Compound & Space group & System & Theory & Remark & Result & observed \\
\hline
IrSb & Fm-3m & - & PET-MAD-S 1.6 (machine-learned potential) & - & Debye temperature derived from elastic moduli 199.7 K & - \\
V2Rh2In & I4/mmm & - & DFT-r2SCAN & - & calculated density 9.506 g/cm^3; mean NN distance 2.611 Å; lattice parameter a 2.961 Å; c 16.84 Å; mean bond length between the V site and its 14 nearest neighbours 2.771 Å & - \\
tetragonal LiHg$_2$InSe$_2$S$_2$ & P$\bar{4}$ & -1% biaxial strain in the (001) plane & HSE03 & - & theoretical lowest direct bandgap 1.332 eV & - \\
cubic TiMnCoSn & F$\bar{4}$3m & - & DFT-r2SCAN & - & mean atomic volume 13.7 Å3/atom & - \\
Ba4Hg2AsP3 & P1 & P1 order with 44% unlike pairs & MACE-MPA-0 (machine-learned potential) & - & G$_H$ 17.89 GPa; modulus of elasticity (Hill average) 46.08 GPa; ω$_{max}$(Γ) of the simulation cell 235.8 cm-1; energy relative to the Cm ordering with 44% unlike pairs 3.786 meV/atom; ν$_H$ 0.288; v$_L$ (polycrystal) 3.205 km/s & - \\
cubic NaSrGeNbO$_6$ & F$\bar{4}$3m & - & DFT-r2SCAN & - & formation energy -2.66 eV/atom & - \\
cubic LuMn$_6$Se$_8$ & Fm$\bar{3}$m & - & PET-OMat-S (machine-learned potential) & not the ground state & mean atomic volume 29.7 Å3/atom & - \\
cubic MoMnAs & P$\bar{4}$3m & - & DFT-r2SCAN & - & calculated density 8.152 g/cm^3; mean NN distance 2.436 Å; lattice parameter a 5.688 Å & - \\
Ti4NbCo5 & P4/mmm & - & DFT-PBEsol & doubtful & density of electronic states g(E) within roughly 0.2 eV on either side of the Fermi level 1.145 states/eV per atom; spin polarization P close to the Fermi level 0.96 %; maximum local spin moment 0.604 Bohr magnetons & - \\
tetragonal Co$_5$CuAl$_4$ & P4/mmm & at 5 GPa & r2SCAN+rVV10 & - & mean atomic volume 10.9 Å3/atom & - \\
trigonal InGaP$_2$ & P3m1 & -3% biaxial strain in the (0001) plane & DFT-HSE06 & - & theoretical lowest direct bandgap 1.586 eV; reciprocal of the direction-averaged inverse hole effective mass 0.309 m₀ & unstrained Ga0.5In0.5P (alloy, F-43m): band gap 1.85 eV (direct) \\
trigonal zinc sulphide & P3m1 & -2.4% biaxial strain in the (11-20) plane & GLLB-SC & - & theoretical lowest direct bandgap 3.688 eV & unstrained ZnS (sphalerite, F-43m): band gap 3.6 eV \\
tetragonal PbHgTe$_2$ & P4/mmm & - & vdW-DF2 & - & formation energy 0.00 eV/atom & - \\
orthorhombic silicon diselenide & Ibam & at 6 GPa & DFT (LDA) & - & onset of the high-absorption region (α ≥ 10/μm) 2.669 eV; 589 nm reflectivity 29.19 %; RI at 589 nm 3.349; k (589 nm) 0.063; RI at 193 nm 2.115; k (193 nm) 2.624 & - \\
rhombohedral Sc$_4$AuAg$_2$In & R$\bar{3}$m & - & PET-OMAD-S (machine-learned potential) & - & lowest ω$_{opt}$(Γ) (< 0 if imaginary) 39.74 cm-1 & - \\
monoclinic Hf$_3$ZrO$_2$ & C2/m & - & r2SCAN+D3(BJ) & doubtful: it includes the strain energy of another functional's geometry & formation energy -1.94 eV/atom & - \\
RhBiSe & P213 & +3% biaxial strain in the (111) plane, other dimensions held & DFT-HSE06 & - & theoretical lowest direct bandgap 0.992 eV; direction-averaged in-plane stress σ$_{ip}$ (positive for tension) 6.922 GPa & - \\
monoclinic C$_5$FeO$_5$ & C2/c & at 2 GPa & DFT (LDA) & doubtful & reciprocal of the direction-averaged inverse hole effective mass 5.670 m₀ & - \\
orthorhombic Zr$_2$Co$_2$Li & Immm & - & DFT-r2SCAN & - & calculated density 6.549 g/cm^3; mean NN distance 2.437 Å; lattice parameter a 4.078 Å; b-axis length 5.265 Å; c 7.257 Å; mean bond length between the Li site and its 4 nearest neighbours 2.534 Å & - \\
MnFe5PtCo & Amm2 & at 7.5 GPa & PBEsol+SOC & - & magnetic moment per atom 2.15 μB/atom & - \\
half-Heusler ErNiSb & F$\bar{4}$3m & - & DFT (LDA) & - & density of electronic states g(E) within roughly 0.2 eV on either side of the Fermi level 3.549 states/eV per atom; Fermi velocity averaged over the Fermi surface 0.482 10⁵ m/s; spin polarization P close to the Fermi level -93.20 %; maximum local spin moment 2.583 Bohr magnetons & - \\
monoclinic AuOF & C2/m & - & DFT-PBEsol & - & density of electronic states g(E) within roughly 0.2 eV on either side of the Fermi level 0.788 states/eV per atom & - \\
trigonal Co$_3$Pt$_4$Cu$_5$ & P3m1 & +1.5% uniaxial strain along [11-20], other dimensions held & HISS & - & magnetic moment per atom 0.53 μB/atom & - \\
monoclinic Co$_2$Pd$_3$Ni$_3$ & Pm & - & EAM (force field) & - & mean atomic volume 12.7 Å3/atom & - \\
monoclinic TiZn$_2$Al$_5$ & C2/m & -1% biaxial strain in the (010) plane & MACE-MPA-0 (machine-learned potential) & doubtful & elastic strain energy 1.373 meV/atom; direction-averaged in-plane stress σ$_{ip}$ (positive for tension) -1.470 GPa & - \\
stillwellite-type calcium borophosphate & - & - & DFT-PBEsol & - & onset of the high-absorption region (α ≥ 10/μm) 7.106 eV; 589 nm reflectivity 7.669 %; RI at 589 nm 1.766; k (589 nm) 0.000; RI at 193 nm 2.119; k (193 nm) 0.016 & - \\
Hf5Au & C2/m & - & DFT-r2SCAN & - & density of electronic states g(E) within roughly 0.2 eV on either side of the Fermi level 1.131 states/eV per atom & - \\
LaBiIn2O6 & Pmn21 & +1% biaxial strain in the (010) plane, other dimensions held & DFT-HSE06 & - & theoretical band-gap energy 3.99 eV & - \\
hexagonal MoTiS$_2$Te$_2$ & P$\bar{6}$m2 & - & rev-vdW-DF2 & - & formation energy -0.78 eV/atom & - \\
Pd4Ag2ZnHg & P4/mmm & - & DFT-PBEsol & - & density of electronic states g(E) within roughly 0.2 eV on either side of the Fermi level 0.261 states/eV per atom; G$_H$ 40.78 GPa; modulus of elasticity (Hill average) 112.4 GPa; elastic stiffness c11 209.2 GPa; elastic stiffness c12 101.0 GPa; elastic stiffness c13 150.4 GPa & - \\
cubic Ba$_4$Ni & Pm$\bar{3}$m & - & DFT-PBEsol & - & density of electronic states g(E) within roughly 0.2 eV on either side of the Fermi level 0.828 states/eV per atom; G$_H$ 9.76 GPa; modulus of elasticity (Hill average) 24.02 GPa; elastic stiffness c11 26.95 GPa; elastic stiffness c12 8.79 GPa; elastic stiffness c44 10.24 GPa & - \\
tetragonal Ti$_2$CoCu & I4/mmm & - & EAM (force field) & - & elastic stiffness c44 77.15 GPa; ν$_H$ 0.352; v$_L$ (polycrystal) 5.272 km/s; transverse sound velocity v$_t$ of the polycrystalline aggregate 2.519 km/s; Debye temperature derived from elastic moduli 345.4 K & - \\